DFT results

According to HSE06 hybrid DFT, Ti2MoGe6 [C222] has a D(E) averaged from about 0.4 eV below to about 0.4 eV above E_F of 0.272 states/eV per atom.
At the DFT (PBEsol) level, Ca3ZnAl3Sn2 [P31m] shows a D(E) averaged from about 0.4 eV below to about 0.4 eV above E_F of 0.339 states/eV per atom.
According to r2SCAN meta-GGA, In incorporated on the Sb sublattice in Zr5Sb3As [P6_3/mcm] (1/12 substitution) has a D(E) averaged from about 0.4 eV below to about 0.4 eV above E_F of 0.503 states/eV per atom.
According to r2SCAN meta-GGA, Y3Sc5C2N2S4 [Cm] has a D(E) averaged from about 0.4 eV below to about 0.4 eV above E_F of 0.250 states/eV per atom and an alloy formation enthalpy from the P2/m parent compounds Y4CNS2 and Sc4CNS2 of 36.11 meV/atom.
According to DFT (PBEsol), FeNi3 [Fmmm] has a D(E) averaged from about 0.4 eV below to about 0.4 eV above E_F of 0.858 states/eV per atom, a spin polarisation of the electronic states near the Fermi level of -54.42 % and a largest local spin magnetic moment μ_spin of 2.821 Bohr magnetons. In the lab, FeNi3 (Cu3Au type, Pm-3m) shows an ordered moment of 2.99 μB (for Fe, ordered state).
At the DFT (PBEsol) level, Ag4In19Pb [Cm] shows a D(E) averaged from about 0.4 eV below to about 0.4 eV above E_F of 0.419 states/eV per atom.
At the TM level, TaIr17Al54 [R3m] shows a D(E) averaged from about 0.4 eV below to about 0.4 eV above E_F of 0.218 states/eV per atom.
According to r2SCAN meta-GGA, Co substituting for Cr in CrPt5P [P4/mmm] (1 in 4) has a D(E) averaged from about 0.4 eV below to about 0.4 eV above E_F of 0.577 states/eV per atom, a spin polarisation of the electronic states near the Fermi level of 50.71 %, a total spin magnetic moment of the cell of 13.15 Bohr magnetons and a largest local spin magnetic moment μ_spin of 3.405 Bohr magnetons.
At the HSE06 hybrid DFT level, Au incorporated on the Pt sublattice (site 2 of 3) in Y2Pt4NiGa3 [C222] (1/12 substitution) shows a D(E) averaged from about 0.4 eV below to about 0.4 eV above E_F of 0.383 states/eV per atom.
At the r2SCAN+D3(BJ)-ATM level, Cd incorporated on the Al sublattice in CaCu2AlS4 [I-42m] (1/4 substitution) shows a D(E) averaged from about 0.4 eV below to about 0.4 eV above E_F of 0.331 states/eV per atom.
According to HISS, neutral Pt on the Pd site (site 2 of 2) in PtPd3Te8 [C2/m] (supercell of 36 atoms) has a D(E) averaged from about 0.4 eV below to about 0.4 eV above E_F of 0.327 states/eV per atom.
According to HSE06 hybrid DFT, Ag incorporated on the Pt sublattice in Pt2Sn3 [P6_3/mmc] (25% Ag substitution) has a D(E) averaged from about 0.4 eV below to about 0.4 eV above E_F of 0.289 states/eV per atom.
At the SOGGA11 level, Si incorporated on the Ga sublattice in Rh7Ga [Fm-3m] (1/4 substitution) shows a D(E) averaged from about 0.4 eV below to about 0.4 eV above E_F of 1.092 states/eV per atom.
At the r2SCAN meta-GGA level, Mg incorporated on the Si sublattice in β1-Ni3Si (1/8 substitution) shows a D(E) averaged from about 0.4 eV below to about 0.4 eV above E_F of 0.733 states/eV per atom.
According to DFT (PBEsol), Ti substituting for V in VPd3 [Pm-3m] (1 in 8) has a D(E) averaged from about 0.4 eV below to about 0.4 eV above E_F of 0.940 states/eV per atom, a spin polarisation of the electronic states near the Fermi level of 74.79 %, a total spin magnetic moment of the cell of 8.471 Bohr magnetons and a largest local spin magnetic moment μ_spin of 1.427 Bohr magnetons.
At the HSE06 hybrid DFT level, a neutral vacant Mg site in Mg2Au9 [P-1] (supercell of 33 atoms) shows a D(E) averaged from about 0.4 eV below to about 0.4 eV above E_F of 0.223 states/eV per atom.
At the DFT (PBEsol) level, Pb substituting for Sn (site 2 of 3) in La2Pd3TiSn4 [C222] (1 in 12) shows a D(E) averaged from about 0.4 eV below to about 0.4 eV above E_F of 0.578 states/eV per atom.
According to r2SCAN meta-GGA, Br incorporated on the N sublattice (site 2 of 2) in Al8C3N4 [R-3m] (8.33% Br substitution) has a D(E) averaged from about 0.4 eV below to about 0.4 eV above E_F of 0.064 states/eV per atom.
According to r2SCAN meta-GGA, Fe3Ga2Ge4 [Cmcm] (remark: doubtful) has a D(E) averaged from about 0.4 eV below to about 0.4 eV above E_F of 0.338 states/eV per atom, a spin polarisation of the electronic states near the Fermi level of 20.84 % and a largest local spin magnetic moment μ_spin of 1.982 Bohr magnetons.
According to r2SCAN+SOC, Re incorporated on the Mn sublattice in Heusler Co2MnGa (25% Re substitution) has a D(E) averaged from about 0.4 eV below to about 0.4 eV above E_F of 0.566 states/eV per atom, a total spin magnetic moment of the cell of 16.45 Bohr magnetons, a largest local spin magnetic moment μ_spin of 3.264 Bohr magnetons and a magnitude of the largest atomic orbital magnetic moment of 0.072 Bohr magnetons.
According to rev-vdW-DF2, Ta2Ir5RuSi4 [I4/mmm] (remark: doubtful: the average over energy may be far from the value at the Fermi level itself, and can even change the other way) has a D(E) averaged from about 0.4 eV below to about 0.4 eV above E_F of 0.495 states/eV per atom.
According to DFT (PBEsol), HfPdAu2 [Pmmn] has a D(E) averaged from about 0.4 eV below to about 0.4 eV above E_F of 0.389 states/eV per atom.
At the HSE06 hybrid DFT level, neutral Sc on the Zn site (site 2 of 3) in Sc3Pd2Zn7 [C2/m] (supercell of 36 atoms) shows a D(E) averaged from about 0.4 eV below to about 0.4 eV above E_F of 0.523 states/eV per atom.
At the rev-vdW-DF2 level, neutral Ar in an interstitial position in Rh2Cd5 [Pbam] (supercell of 28 atoms) shows a D(E) averaged from about 0.4 eV below to about 0.4 eV above E_F of 0.383 states/eV per atom.
At the DFT (PBEsol) level, Co3Pt2Ni3 [Pmmm] shows a D(E) averaged from about 0.4 eV below to about 0.4 eV above E_F of 1.254 states/eV per atom, a spin polarisation of the electronic states near the Fermi level of -60.34 % and a largest local spin magnetic moment μ_spin of 1.807 Bohr magnetons.
At the vdW-DF2 level, Os incorporated on the Fe sublattice in Fe2PtPdSi2 [P4mm] (1/8 substitution) shows a D(E) averaged from about 0.4 eV below to about 0.4 eV above E_F of 0.592 states/eV per atom, a spin polarisation of the electronic states near the Fermi level of -60.04 %, a total spin magnetic moment of the cell of 14.44 Bohr magnetons and a largest local spin magnetic moment μ_spin of 2.115 Bohr magnetons.
At the HSE06 hybrid DFT level, a neutral Te vacancy (site 1 of 3) in PdTa2Te6 [C2/m] (27-atom cell) shows a D(E) averaged from about 0.4 eV below to about 0.4 eV above E_F of 0.312 states/eV per atom.
According to r2SCAN meta-GGA, Mg2PtGaO6 [R3] has a D(E) averaged from about 0.4 eV below to about 0.4 eV above E_F of 0.440 states/eV per atom.
According to HSE06 hybrid DFT, Y2Rh3PdIn2 [P3m1] has a D(E) averaged from about 0.4 eV below to about 0.4 eV above E_F of 0.445 states/eV per atom.
According to HSE06 hybrid DFT, infinite-layer SrCuO2 [P4/mmm] has a D(E) averaged from about 0.4 eV below to about 0.4 eV above E_F of 0.140 states/eV per atom.
At the optPBE-vdW level, Ti4NbCN4 [R3m] shows a D(E) averaged from about 0.4 eV below to about 0.4 eV above E_F of 0.396 states/eV per atom.
At the r2SCAN+SOC level, TaNb3W4 [Pmmm] shows a D(E) averaged from about 0.4 eV below to about 0.4 eV above E_F of 0.723 states/eV per atom.